{"formula": "Zn2SiO4", "sg": "P-3m1", "case": "N substitutional on O (4-fold site), 12.5% N doping", "xc": "DFT-PBEsol", "theoretical widest gap near the Fermi level [eV]": 2.263, "theoretical gap between filled and empty levels [eV]": 0.000, "measured": "undoped Zn2SiO4 (willemite, R-3): band gap = 5.4 eV"}
{"formula": "SrUO4", "sg": "R-3m", "case": "Se substitutional on O (10-fold site), 1-in-16 replacement", "xc": "TPSSh", "theoretical widest gap near the Fermi level [eV]": 2.508, "theoretical gap between filled and empty levels [eV]": 2.508}
{"formula": "KNbO3", "sg": "Amm2", "case": "Se substituting for Nb, 1 in 6", "xc": "optPBE-vdW", "theoretical widest gap near the Fermi level [eV]": 2.042, "theoretical gap between filled and empty levels [eV]": 0.000}
{"formula": "Cd3STe2", "sg": "Imm2", "xc": "DFT-r2SCAN", "theoretical widest gap near the Fermi level [eV]": 0.987, "theoretical gap between filled and empty levels [eV]": 0.987}